| Formula | Symmetry | Case | Method | Result |
|---|---|---|---|---|
| calcium gold copper phosphide Ca$_2$AuCuP$_2$ | P$\bar{6}$m2 | +1% biaxial strain in the (10-10) plane | v2-sregTM | density of states within about 0.2 eV of the Fermi level 0.214 states/eV per atom |
| intermetallic Ba$_2$IrCu | R3m | at 2 GPa | SOGGA11 | density of states within about 0.2 eV of the Fermi level 0.528 states/eV per atom |
| titanium hafnium molybdenum carbide Ti$_2$HfMoC$_4$ | P2/m | - | r²SCAN-L | density of states within about 0.2 eV of the Fermi level 0.382 states/eV per atom |
| intermetallic MgRhCu$_2$ | I$\bar{4}$m2 | - | GGA-PBEsol | density of states within about 0.2 eV of the Fermi level 0.492 states/eV per atom; mean Fermi velocity 4.871 10⁵ m/s; shear modulus (Hill average) 49.89 GPa; Young's modulus (Hill average) 134.0 GPa; elastic constant C11 178.6 GPa; elastic constant C12 122.0 GPa |